Computed values

Within DFT (r2SCAN), the (001) surface of AlCu2GaSe5Zn (P1, no. 1) is found to have a surface energy per unit area of 0.48 J m-2.